DFT results

Crystal, System, Theory, Remark, Result
amorphous InGaZnO4 quenched at 270 K/ps, "O atom (bonded to 2 Ga and 1 Zn; 3.23 Å from the defect) at interstitial H (charge -1; as H on metal; nearest metals Ga at 1.6 Å, Zn at 2.3 Å, Zn at 2.5 Å, In at 3.1 Å and Ga at 3.1 Å)", HSE06 on r2SCAN geometries, such values missed their lab check; a learned potential made the glass; usually not the lowest form at this charge, ¹⁷O quadrupole coupling C_Q (eQV_zz/h) 5.72 MHz
In-Zn-O in the amorphous phase (In:Zn at. ratio 1:1), "O atom (bonded to 2 In and 3 Zn at 1.93 to 2.55 Å), quenched structure 4, no defects", r²SCAN, such values missed their lab check; a learned potential made the glass, ¹⁷O quadrupole coupling C_Q (eQV_zz/h) -2.67 MHz; EFG tensor asymmetry 0.26
amorphous In-Ga-Zn oxide (In:Ga:Zn = 10:1:1), "O atom (bonded to 4 In; 3.30 Å from the defect) at an O vacancy (charge +2; the missing O was bonded to 3 In; nearest metals In at 1.9 Å, In at 2.2 Å, In at 2.6 Å, In at 3.5 Å and In at 3.7 Å)", r²SCAN, such values missed their lab check; a learned potential made the glass; the structure isn't a minimum in HSE06; includes a lasting rearrangement of the glass, ¹⁷O quadrupole coupling C_Q (eQV_zz/h) -1.69 MHz; EFG tensor asymmetry 0.46
amorphous In-Ga-Zn-O (In:Ga:Zn = 1:2:1), "O atom (of a hydroxyl; neighbours Ga at 1.87 Å (which has 4 O), Zn at 1.98 Å (4 O); H at 0.987 Å; 0.99 Å from the defect) at interstitial H (charge +1; as a hydroxyl; nearest metals Zn at 2.4 Å, Ga at 2.4 Å, In at 2.4 Å, Ga at 2.8 Å and In at 2.8 Å)", LAK on r2SCAN geometries, such values missed their lab check; a learned potential made the glass, ¹⁷O quadrupole coupling C_Q (eQV_zz/h) -5.12 MHz; EFG tensor asymmetry 0.66
amorphous In-Ga-Zn oxide (In:Ga:Zn = 2:1:1), "O atom (bonded to 1 In, 1 Ga and 1 Zn at 1.79 to 2.08 Å), defect-free, quenched sample 5", r2SCAN with semicore states, such values missed their lab check; a learned potential made the glass, ¹⁷O quadrupole coupling C_Q (eQV_zz/h) 4.55 MHz
amorphous In-Ga-Zn-O (In:Ga:Zn = 1:3:2), "O atom (bonded to 2 Ga and 1 Zn; 2.71 Å from the defect) at an O vacancy holding two H (charge 0; as two H on metals; the missing O was bonded to 1 Ga and 3 Zn; nearest metals Ga at 1.8 Å, Zn at 2.0 Å, Zn at 2.2 Å, Zn at 2.2 Å and Ga at 3.0 Å)", LAK on r2SCAN geometries, such values missed their lab check; a learned potential made the glass, ¹⁷O quadrupole coupling C_Q (eQV_zz/h) 4.42 MHz
Ga2O3 (amorphous), "O atom (bonded to 3 Ga; 2.67 Å from the defect) at an O vacancy (charge 0; the missing O was bonded to 3 Ga; nearest metals Ga at 1.3 Å, Ga at 1.8 Å, Ga at 1.9 Å, Ga at 3.2 Å and Ga at 3.4 Å)", r²SCAN, such values missed their lab check; a learned potential made the glass; includes a lasting rearrangement of the glass, ¹⁷O quadrupole coupling C_Q (eQV_zz/h) 6.23 MHz; EFG tensor asymmetry 0.37
amorphous In-Ga-Zn oxide (In:Ga:Zn = 2:1:3), "O atom (bonded to 3 In and 1 Zn at 1.96 to 2.22 Å), defect-free, quenched sample 1", r²SCAN, such values missed their lab check; a learned potential made the glass, ¹⁷O quadrupole coupling C_Q (eQV_zz/h) -2.20 MHz; EFG tensor asymmetry 0.83
amorphous In-Ga-Zn-O (In:Ga:Zn = 5:1:3), "O atom (bonded to 3 In and 1 Zn; 3.28 Å from the defect) at interstitial H (charge +1; as a hydroxyl; nearest metals In at 2.3 Å, In at 2.5 Å, In at 2.6 Å, Ga at 2.6 Å and In at 3.2 Å)", LAK on r2SCAN geometries, such values missed their lab check; a learned potential made the glass, ¹⁷O quadrupole coupling C_Q (eQV_zz/h) -1.43 MHz
amorphous In-Ga-Zn oxide (In:Ga:Zn = 1:3:6), "O atom (bonded to 2 In, 1 Ga and 1 Zn; 3.18 Å from the defect) at interstitial H (charge -1; as a hydroxyl; nearest metals Ga at 2.3 Å, Zn at 2.4 Å, Zn at 2.7 Å, Zn at 2.8 Å and In at 3.0 Å)", LAK on r2SCAN geometries, "such values missed their lab check; a learned potential made the glass; metals trap two of the electrons, and in HSE06 such forms are almost never as stable as charge +1", ¹⁷O quadrupole coupling C_Q (eQV_zz/h) -2.42 MHz
amorphous In-Ga oxide (In:Ga = 1:2), "O atom (bonded to 2 In and 1 Ga; 3.19 Å from the defect) at an O vacancy (charge +2; the missing O was bonded to 4 In; nearest metals In at 2.0 Å, In at 2.2 Å, In at 2.5 Å, Ga at 3.2 Å and In at 3.5 Å)", r²SCAN, such values missed their lab check; a learned potential made the glass; includes a lasting rearrangement of the glass, ¹⁷O quadrupole coupling C_Q (eQV_zz/h) 4.66 MHz; EFG tensor asymmetry 0.37
amorphous In-Ga-Zn-O (In:Ga:Zn = 3:1:1), "O atom (bonded to 2 In and 1 Ga; 3.80 Å from the defect) at interstitial H (charge +1; as a hydroxyl; nearest metals In at 2.4 Å, In at 2.5 Å, In at 2.6 Å, Ga at 3.1 Å and In at 3.1 Å)", r²SCAN, "such values missed their lab check; a learned potential made the glass; the sign means little, as η is near 1", ¹⁷O quadrupole coupling C_Q (eQV_zz/h) 3.48 MHz; EFG tensor asymmetry 0.91
In-Ga-O in the amorphous phase (In:Ga at. ratio 1:1), "O atom (bonded to 1 In and 2 Ga; 3.22 Å from the defect) at an O vacancy holding one H (charge -1; as H on metal; the missing O was bonded to 2 In and 1 Ga; nearest metals In at 1.8 Å, In at 2.1 Å, Ga at 2.1 Å, In at 3.7 Å and Ga at 3.7 Å)", r²SCAN, "such values missed their lab check; a learned potential made the glass; metals trap two of the electrons, and in HSE06 such forms are almost never as stable as charge +1", ¹⁷O quadrupole coupling C_Q (eQV_zz/h) 5.01 MHz; EFG tensor asymmetry 0.33
amorphous In-Ga-Zn-O (In:Ga:Zn = 3:2:1), "O atom (bonded to 3 In and 1 Ga; 3.94 Å from the defect) at an O vacancy holding one H (charge +1; as H on metal; the missing O was bonded to 3 In and 1 Ga; nearest metals Ga at 2.1 Å, In at 2.2 Å, In at 2.3 Å, In at 2.6 Å and Zn at 3.6 Å)", r²SCAN, such values missed their lab check; a learned potential made the glass, ¹⁷O quadrupole coupling C_Q (eQV_zz/h) 2.25 MHz; EFG tensor asymmetry 0.63
amorphous In-Ga-Zn-O (In:Ga:Zn = 2:3:1), "O atom (bonded to 1 In, 2 Ga and 1 Zn at 1.85 to 2.29 Å), quenched structure 2, no defects", r²SCAN, such values missed their lab check; a learned potential made the glass, ¹⁷O quadrupole coupling C_Q (eQV_zz/h) -2.41 MHz; EFG tensor asymmetry 0.63
amorphous In-Ga-Zn-O (In:Ga:Zn = 5:1:6), "O atom (bonded to 1 In and 3 Zn; 2.65 Å from the defect) at an O vacancy holding one H (charge +1; as H on metal; the missing O was bonded to 2 In and 2 Zn; nearest metals Zn at 2.2 Å, In at 2.2 Å, Zn at 2.6 Å, Zn at 2.6 Å and In at 2.7 Å)", HSE06 on r2SCAN geometries, such values missed their lab check; a learned potential made the glass, ¹⁷O quadrupole coupling C_Q (eQV_zz/h) -2.65 MHz
amorphous In-Ga-Zn-O (In:Ga:Zn = 2:1:2), "O atom (of a hydroxyl; neighbours In at 2.10 Å (which has 6 O), Zn at 2.15 Å (5 O), In at 2.38 Å (5 O); H at 1.003 Å; 1.0 Å from the defect) at an O vacancy holding two H (charge +2; as one H on metal and a hydroxyl; the missing O was bonded to 2 In and 2 Zn; nearest metals In at 2.2 Å, In at 2.6 Å, Zn at 2.7 Å, Zn at 3.0 Å and In at 3.8 Å)", r²SCAN, "such values missed their lab check; a learned potential made the glass; the structure isn't a minimum in HSE06; the sign means little, as η is near 1", ¹⁷O quadrupole coupling C_Q (eQV_zz/h) 4.30 MHz; EFG tensor asymmetry 0.95
amorphous In-Ga-Zn-O (In:Ga:Zn = 4:2:3), "O atom (bonded to 3 In and 1 Zn; 3.87 Å from the defect) at interstitial H (charge +1; as a hydroxyl; nearest metals Zn at 2.3 Å, Zn at 2.4 Å, Zn at 2.8 Å, In at 2.9 Å and Zn at 2.9 Å)", r²SCAN, such values missed their lab check; a learned potential made the glass, ¹⁷O quadrupole coupling C_Q (eQV_zz/h) -2.54 MHz; EFG tensor asymmetry 0.69
amorphous In-Ga oxide (In:Ga = 2:1), "O atom (bonded to 3 In and 1 Ga; 3.88 Å from the defect) at an O vacancy holding two H (charge 0; as two H on metals; the missing O was bonded to 4 In; nearest metals In at 2.1 Å, In at 2.2 Å, In at 2.6 Å, In at 2.6 Å and In at 3.5 Å)", HSE06 on r2SCAN geometries, such values missed their lab check; a learned potential made the glass, ¹⁷O quadrupole coupling C_Q (eQV_zz/h) -1.74 MHz
amorphous Ga-Zn oxide (Ga:Zn = 1:2), "O atom (bonded to 2 Ga and 2 Zn; 2.95 Å from the defect) at interstitial H (charge -1; as a hydroxyl; nearest metals Ga at 2.4 Å, Zn at 2.5 Å, Zn at 2.5 Å, Zn at 2.6 Å and Zn at 3.0 Å)", r²SCAN, "such values missed their lab check; a learned potential made the glass; it may ionize in a larger cell; metals trap two of the electrons, and in HSE06 such forms are almost never as stable as charge +1", ¹⁷O quadrupole coupling C_Q (eQV_zz/h) 2.39 MHz; EFG tensor asymmetry 0.48
amorphous In-Zn oxide (In:Zn = 1:3), "O atom (bonded to 1 In and 3 Zn; 2.69 Å from the defect) at interstitial H (charge +1; as a hydroxyl; nearest metals Zn at 2.5 Å, Zn at 2.5 Å, Zn at 2.6 Å, Zn at 2.6 Å and Zn at 2.6 Å)", LAK on r2SCAN geometries, such values missed their lab check; a learned potential made the glass; includes a lasting rearrangement of the glass, ¹⁷O quadrupole coupling C_Q (eQV_zz/h) 2.88 MHz
Ga-Zn-O in the amorphous phase (Ga:Zn at. ratio 5:1), "O atom (bonded to 2 Ga and 1 Zn; 2.77 Å from the defect) at an O vacancy holding two H (charge +2; as one H on metal and a hydroxyl; the missing O was bonded to 2 Ga and 2 Zn; nearest metals Ga at 1.8 Å, Zn at 2.2 Å, Ga at 2.3 Å, Zn at 2.5 Å and Ga at 3.2 Å)", HSE06 on r2SCAN geometries, such values missed their lab check; a learned potential made the glass, ¹⁷O quadrupole coupling C_Q (eQV_zz/h) 5.73 MHz
amorphous In-Ga-Zn-O (In:Ga:Zn = 2:2:1), "O atom (bonded to 2 In and 1 Ga; 2.91 Å from the defect) at interstitial H (charge -1; as a hydroxyl; nearest metals In at 2.6 Å, In at 2.6 Å, In at 2.8 Å, Zn at 3.1 Å and In at 3.2 Å)", LAK on r2SCAN geometries, "such values missed their lab check; a learned potential made the glass; metals trap two of the electrons, and in HSE06 such forms are almost never as stable as charge +1; includes a lasting rearrangement of the glass", ¹⁷O quadrupole coupling C_Q (eQV_zz/h) 3.94 MHz
amorphous In-Ga oxide (In:Ga = 3:1), "O atom (bonded to 4 In; 2.90 Å from the defect) at an O vacancy holding two H (charge 0; as two H on metals; the missing O was bonded to 3 In; nearest metals In at 1.9 Å, In at 2.1 Å, In at 2.1 Å, In at 3.7 Å and In at 3.7 Å)", r²SCAN, such values missed their lab check; a learned potential made the glass, ¹⁷O quadrupole coupling C_Q (eQV_zz/h) 4.25 MHz; EFG tensor asymmetry 0.54
amorphous In-Ga-Zn-O (In:Ga:Zn = 3:1:2), "O atom (bonded to 4 In; to 4 In and 1 Zn without the defect; 2.82 Å from the defect) at an O vacancy holding one H (charge +1; as H on metal; the missing O was bonded to 2 In, 1 Ga and 1 Zn; nearest metals Zn at 2.0 Å, In at 2.1 Å, Ga at 2.3 Å, In at 2.5 Å and Zn at 3.2 Å)", r²SCAN, such values missed their lab check; a learned potential made the glass, ¹⁷O quadrupole coupling C_Q (eQV_zz/h) -2.41 MHz; EFG tensor asymmetry 0.04
amorphous In-Zn oxide (In:Zn = 1:5), "O atom (bonded to 1 In and 3 Zn; 3.53 Å from the defect) at an O vacancy holding one H (charge +1; as H on metal; the missing O was bonded to 4 Zn; nearest metals Zn at 1.8 Å, Zn at 1.8 Å, Zn at 2.4 Å, Zn at 2.9 Å and Zn at 3.1 Å)", HSE06 on r2SCAN geometries, such values missed their lab check; a learned potential made the glass, ¹⁷O quadrupole coupling C_Q (eQV_zz/h) 2.00 MHz
amorphous In-Ga-Zn-O (In:Ga:Zn = 1:1:4), "O atom (bonded to 2 In and 1 Zn; to 2 In and 2 Zn without the defect; 2.25 Å from the defect) at interstitial H (charge -1; as H on metal; nearest metals Zn at 1.7 Å, In at 1.8 Å, Zn at 2.6 Å, Ga at 3.2 Å and Zn at 3.2 Å)", HSE06 on r2SCAN geometries, "such values missed their lab check; a learned potential made the glass; usually not the lowest form at this charge; the sign means little, as η is near 1", ¹⁷O quadrupole coupling C_Q (eQV_zz/h) 4.41 MHz